{"formula": "sulvanite-type Cu3VSe4", "case": "Mg on the Cu site, at the allowed chemical potentials that minimize its formation energy", "xc": "r2SCAN with HSE06 band edges", "formation energy (charge +1, Fermi level at VBM) [eV]": 0.47, "formation energy (charge 0, Fermi level at VBM) [eV]": 1.25}
{"formula": "ordered Mg0.5Hg0.25Cd0.25Se", "sg": "I-42m, no. 121", "case": "Hg on the Cd site, at the allowed chemical potentials that minimize its formation energy", "xc": "r2SCAN+rVV10 with HSE06 band edges", "formation energy (charge +2, Fermi level at VBM) [eV]": 0.11, "formation energy (charge 0, Fermi level at VBM) [eV]": 0.08}